* Cs2LiLuCl6(111) surface (Fm-3m): DFT-r2SCAN ionization potential 6.61 eV